First-principles data

PbSr₃Se₄ (space group No. 123) / PBEsol / atomic volume 29.4 A^3/atom
Cd₂GeSiSb₄ (space group No. 82), 3 GPa / r2SCAN / atomic volume 29.3 A^3/atom
CuCdOS (space group No. 129), +0.75% equibiaxial strain in (100) / PBEsol / atomic volume 15.9 A^3/atom
H₄PF (space group No. 215) / PBEsol / atomic volume 8.4 A^3/atom